Simulation summary

compound, space group, case, functional, core-level binding energy referenced to the Fermi level [eV], shift in binding energy [eV], initial-state CLS [eV], core-hole screening contribution to the binding energy shift [eV]
Chevrel-phase Mo3Se4, -, "Mo 3d core level, reference: molybdenum, in space group 229", r2SCAN meta-GGA, 227.30, -0.60, -0.44, -0.16
L12 Pt3Sn, -, "Sn 3d core level, reference: white tin, in space group 141", r2SCAN meta-GGA, 485.86, 0.96, 0.49, 0.47
La2BiO2, I4/mmm, "O 1s core level, reference: IrO2, in space group 136", r2SCAN meta-GGA, 529.62, -0.38, -1.23, 0.85
VRh3, Pm-3m, "Rh 3d core level, reference: rhodium, in space group 225", r2SCAN meta-GGA, 307.26, 0.06, -0.06, 0.12